{"compound": "a free-standing (001) film of 6 cation layers cut from antipolar orthorhombic (Pbca) Hf0.5Zr0.5O2", "system": "indexed on a 10.0 × 5.2 × 5.1 Å cell, Hf and Zr in alternate planes, bare, doped with 1 Si for Hf per 53 Å² cell, dopants in the middle layers", "method": "one-shot HSE06 on r²SCAN+rVV10 orbitals and geometries", "remark": "not checked against measurements", "Si incorporation energy with uptake of α-cristobalite SiO2 and release of monoclinic HfO2 [eV per Si]": 2.290}